Calculated properties

## vacuum-separated ZrO2 (111) slab containing 5 cation planes and constructed from the non-centrosymmetric orthorhombic structure (space group Pca2_1), c as the polar axis, biaxial strain of -3%, OH⁻/H⁺ adsorbed on the positive/negative polar surfaces, 1 each per 43 Å²
r2SCAN+rVV10 results
remark: not checked against measurements
avg. bond length (cation layer no. 1 from the +P surface): 2.129 Å
avg. bond length (cation layer no. 2 from the +P surface): 2.127 Å
avg. bond length (cation layer no. 3 from the +P surface): 2.125 Å
avg. bond length (cation layer no. 4 from the +P surface): 2.124 Å
avg. bond length (cation layer no. 5 from the +P surface): 2.106 Å

## free-standing (110) slab of monoclinic (P21/c) Hf0.5Zr0.5O2 with 8 cation layers, Hf and Zr occupying alternate planes, -3% equibiaxial strain, adsorbate-free
r2SCAN+rVV10 results
remark: not checked against measurements
mean bond length in cation plane 1 from the higher-E_vac surface: 2.050 Å
mean bond length in cation plane 2 from the higher-E_vac surface: 2.110 Å
mean bond length in cation plane 3 from the higher-E_vac surface: 2.111 Å
mean bond length in cation plane 4 from the higher-E_vac surface: 2.114 Å
mean bond length in cation plane 5 from the higher-E_vac surface: 2.115 Å
mean bond length in cation plane 6 from the higher-E_vac surface: 2.110 Å